Calculated properties

With WC, we obtain for tetragonal intermetallic AuCu₂Mg in I-4m2 an average DOS within approximately ±0.2 eV of the Fermi level of 0.294 states/eV per atom and a Fermi velocity averaged over the Fermi surface of 11.08 10⁵ m/s.